Computed values

crystal  case  method  remark  result
amorphous SiO<sub>2</sub> with 4.1 OH/nm²  reaction O-H* + Mo(MeCp)(CO)2(NO) → O-Mo(CO)2(NO)* + MeCpH (Mo(MeCp)(CO)2(NO) = dicarbonyl(methylcyclopentadienyl)(nitrosyl)molybdenum) at a full inhibitor layer of (dimethylamino)trimethylsilane (bound by SiMe3(NMe2) + H* → SiC3H9* + C2H7N; 2.8 per nm²), less one molecule per cell,, at a gas pressure of 10 Pa, in a 1.45 nm² simulation cell  transition-state theory on r2SCAN+rVV10  not checked against measurements; includes a rearrangement of the surface; one patch of a glass that a learned potential made; the slab has a lower form; with estimated vibrations  Arrhenius activation energy of desorption of the gaseous product (250 °C) 0.68 eV; log10 of the prefactor of desorption of the gaseous product in s⁻¹ (250 °C) 17.6; log10 of the rate constant of desorption of the gaseous product in s⁻¹ (250 °C) 11.0
aminated monoclinic HfO<sub>2</sub>(001) with 3.8 × 10¹⁴ cm⁻² bridging NH<sub>2</sub> and 3.8 × 10¹⁴ cm⁻² bridging OH  reaction O-H* + Ru(EtCp)2 → O-Ru(EtCp)* + EtCpH (Ru(EtCp)2 = bis(ethylcyclopentadienyl)ruthenium), at a gas pressure of 10 Pa, in a 1.06 nm² simulation cell  transition-state theory on optB88-vdW//r2SCAN+rVV10  not checked against measurements; the slab has a lower form  Arrhenius activation energy of desorption of the gaseous product (250 °C) 0.86 eV; log10 of the rate constant of desorption of the gaseous product in s⁻¹ (250 °C) 10.3
bare (0001) face of ruthenium  reaction C3H8ClSi* + H2O → SiMe3Cl + OH* at a full inhibitor layer of chlorotrimethylsilane (bound by SiMe3Cl → SiC3H8Cl* + ½ H2; 2.5 per nm²), at a gas pressure of 10 Pa, in a 1.57 nm² simulation cell  transition-state theory on rev-vdW-DF2//r2SCAN+rVV10  r2SCAN+rVV10 missed its lab check on layers' densities and losses; other bonds change too; some of the layer's molecules broke further as it was packed  Arrhenius activation energy of desorption of the gaseous product (250 °C) 0.58 eV; log10 of the rate constant of desorption of the gaseous product in s⁻¹ (250 °C) 10.6
a-MoO<sub>3</sub> surface (4.1 OH nm⁻²) representing the native oxide of molybdenum  reaction [C2H5O]* + HfCl4 → Cl* + [C2H5O]HfCl3 at a full inhibitor layer of ethanol (bound by EtOH + OH* → C2H5O* + H2O; 3.4 per nm²), at a gas pressure of 10 Pa, in a 1.46 nm² simulation cell  transition-state theory on r2SCAN+rVV10  not checked against measurements; one patch of a glass that a learned potential made; with estimated vibrations  Arrhenius activation energy of desorption of the gaseous product (250 °C) 1.03 eV; log10 of the prefactor of desorption of the gaseous product in s⁻¹ (250 °C) 19.6; log10 of the rate constant of desorption of the gaseous product in s⁻¹ (250 °C) 9.6
NH-covered TiN(111) with one group on every site that the next nitrogen layer would occupy  reaction N-H* + MoOCl4 → N-MoOCl3* + HCl, at a gas pressure of 10 Pa, in a 0.93 nm² simulation cell  transition-state theory on optB88-vdW//r2SCAN+rVV10  not checked against measurements; the path was followed in a higher electronic state  Arrhenius activation energy of desorption of the gaseous product (250 °C) 0.39 eV; log10 of the rate constant of desorption of the gaseous product in s⁻¹ (250 °C) 11.0
a-Si<sub>3</sub>N<sub>4</sub> slab terminated by NH<sub>2</sub> (4.3 nm⁻²) and NH (4.3 nm⁻²)  reaction N-H* + Ru(acac)2(CO)2 → N-Ru(acac)(CO)2* + Hacac (Ru(acac)2(CO)2 = bis(acetylacetonato)dicarbonylruthenium), at a gas pressure of 10 Pa, in a 2.33 nm² simulation cell  transition-state theory on rev-vdW-DF2//r2SCAN+rVV10  not checked against measurements; its edge-sharing tetrahedra may be unusually reactive; one patch of a glass that a learned potential made; the slab has a lower form  Arrhenius activation energy of desorption of the gaseous product (250 °C) 0.81 eV; log10 of the rate constant of desorption of the gaseous product in s⁻¹ (250 °C) 12.1